DFT results

1. Rh, slab model of the (0001) surface, approximately 13 Å thick, with Ru on the outermost Rh sites: r²SCAN D(E) averaged from about 0.2 eV below to about 0.2 eV above E_F 1.349 states/eV per atom
2. CaPt2In7 (I4/mmm), neutral In monovacancy (VIn) (5-fold site), 30-atom supercell, elemental reference states: PBEsol defect formation energy 1.33 eV
3. Ba3NbTi2O9 (P-3m1), neutral O vacancy (next to 1 Nb and 1 Ti), 30-atom cell: r²SCAN D(E) averaged from about 0.4 eV below to about 0.4 eV above E_F 0.297 states/eV per atom
4. Cu2CdGeSTe3 (Cm): HSE06 a-axis length 8.495 angstrom, cell length b 8.566 angstrom, cell length c 7.134 angstrom, theoretical density 5.704 g/cm3, avg. NN distance r_NN 2.450 angstrom, mean interatomic distance between copper and its 4 nearest neighbouring atoms 2.535 angstrom
5. WCl2Br2 (Immm), neutral W-on-Br antisite (site 1 of 2), 30-atom cell: B3LYP total spin moment per cell 1.003 Bohr magnetons, largest on-site spin moment 0.887 Bohr magnetons
6. Ag3ZnIn3 (P63/mmc), (0001)-oriented surface, film thickness 8.9 Å: r²SCAN (remark: doubtful) D(E) averaged from about 0.2 eV below to about 0.2 eV above E_F 0.324 states/eV per atom
7. NiRu8 (I4/mmm): PBEsol D(E) averaged from about 0.4 eV below to about 0.4 eV above E_F 1.028 states/eV per atom
8. ordered LaAgSi0.5Sn0.5 (P3m1), neutral Ag-on-Si antisite (AgSi), 24-atom supercell, elemental reference states: LDA (remark: doubtful: it includes the strain energy of another functional's geometry) defect formation energy 0.98 eV
9. Sr3Zn2Sn2 (Immm): PBEsol volume 29.9 Å³/atom
10. ordered Cs0.5K0.125Rb0.375CdSb0.5As0.5 (P1): MACE-MPA-0 (machine-learned potential) E_form -0.40 eV per atom
11. CuZrBr6 (C2): LDA largest on-site spin moment 0.357 Bohr magnetons
12. Sc2Ir3In2 (Cm): HISS computed energy gap 0.00 eV
13. Ag2In (Cmcm), (001) surface, 4.8 Å film: HSE06 vacuum work function 4.28 eV
14. Sc3Pd12Al (P4/mmm), neutral Al-on-Pd antisite (site 1 of 5), 32-atom cell, from the pure elements: PBEsol defect formation energy -0.95 eV
15. AuAg2SiSe4 (I-42m), (100)-oriented surface, film thickness 11.5 Å: HSE06 CBM depth below vacuum 5.91 eV
16. Rb4Cd4O2Se3S (P1): r²SCAN hole effective mass (harmonic mean over directions) 0.716 m0, ΔE_mix vs. C2/m Rb2Cd2OSe2 and C2/m Rb2Cd2OS2 1.560 meV/atom